DFT results

crystal & system & theory & remark & result \\
\hline
clean AlN(10$\bar{1}$0) surface & N atom (in C9H24HfN3; bonded to 2 C and Hf) of reacted Hf(NEtMe)4 (split into C9H24HfN3 (on Al and N) and C3H8N (on Al)), coverage 0.59 per nm² & r2SCAN on r2SCAN+rVV10 geometries & other products may be lower & ground-state Bader charge of N -1.28 e; QTAIM charge of N in the presence of the core hole, including the hole's charge -1.21 e; Bader electrons gained by the adsorbate upon core-hole creation (overestimates the charge transfer) 0.26 \\
(0001)-oriented β-Si$_3$N$_4$ with surface concentrations of 6.0 × 10¹⁴ NH$_2$/cm² and 6.0 × 10¹⁴ NH/cm² & N atom (in Cl5H5HfN3Si2; bonded to H, Si and Hf) of the adsorbed product of the step Hf-N-H* + Si2Cl6 → Hf-N-Si(SiCl3)Cl2* + HCl (earlier: HfCl4 binds at N-H and loses Cl as HCl, then NH3 replaces the grafted group's Cl with NH2, releasing HCl (three times); SiCl3 = trichlorosilyl), coverage 0.67 per nm² & r2SCAN on r2SCAN+rVV10 geometries & the product may have lower forms & ground-state Bader charge of N -1.74 e; QTAIM charge of N in the presence of the core hole, including the hole's charge -1.44 e; Bader electrons gained by the adsorbate upon core-hole creation (overestimates the charge transfer) 0.19 \\
TiN(111), with a full layer of NH in the places of the next N & N atom (in C6H18N3Ti; bonded to 2 C and Ti; accepting an H bond from N; one of 2 alike) of the adsorbed product of the step N-Ti(NEtMe)3* + NH3 → N-Ti(NH2)(NEtMe)2* + HNEtMe (earlier: Ti(NEtMe)4 binds at N-H and loses NEtMe as HNEtMe), coverage 1.08 per nm² & r2SCAN on r2SCAN+rVV10 geometries & an idealized termination; the product may have lower forms & ground-state Bader charge of N -1.23 e; CLS_max − CLS_min for N 1s over like atoms (initial state) 0.06 eV \\